Computed values

Formula & Space group & System & experiment & Method & Remark & Result \\
\hline
V₃SiC(110) surface & Cmcm, orthorhombic & slab thickness = 11.5 Å & - & HSE06 & doubtful: it includes the strain energy of another functional's geometry & specific surface energy 3.14 J/m2 \\
barium gallium tin hydride (BaGaSnH) & P3m1, trigonal & (112̄0) surface, slab thickness = 9.0 Å & - & HSE06 & - & calculated electronic band gap 0.83 eV \\
InS & I4/mcm & - & InS (Pnnm): formation enthalpy -138.1 kJ/mol (298.15 K) & PBEsol & - & formation energy per atom -0.45 eV atom⁻¹ \\
V2W & Fd-3m & neutral V-on-W antisite, 24-atom cell & - & LDA & - & density of states N(E) averaged over approximately EF ± 0.4 eV 0.634 states/eV per atom \\
indium gallium tin phosphide (In₆GaSnP₆) & P1, triclinic & near configuration & - & LDA & - & calculated energy separation between the highest filled and lowest empty states 0.167 eV \\
HfPdCuIn intermetallic & F4̄3m, cubic & (110) surface, slab thickness = 13.6 Å & - & TM & - & density of states N(E) averaged over approximately EF ± 0.2 eV 0.563 states/eV per atom \\
Pt3Cu4 & I4/mmm & (101) surface, 8.2 Å film & - & r2SCAN & - & density of states N(E) averaged over approximately EF ± 0.2 eV 0.669 states/eV per atom \\
In₃NPSb & Cm, monoclinic & neutral missing Sb atom (v_Sb) (site 1 of 2), supercell size: 36 atoms, reference: pure elements & - & SevenNet-0 (machine-learned potential) & - & formation enthalpy -0.18 eV \\